Calculations on the (100) surface plane of cubic Ba₂ScPaO₆ (#225) with the study of adsorption in HSE06+D4 (starting from r2SCAN's structures) yield a HSE06-D4 adsorption energy of CO of -0.45 eV.
Calculations on Y5Nb2O12 (C2/m) with r²SCAN yield an atomic volume of 13.4 Å3/atom.
Calculations on Sr4Cu2O7 (P21/c) with r2SCAN+rVV10 yield a shear modulus of elasticity of 63 GPa and a Young's modulus of 159 GPa.
With r²SCAN, we obtain for hexagonal Nb₃VSe₆ (#182) a K_0 of 81 GPa.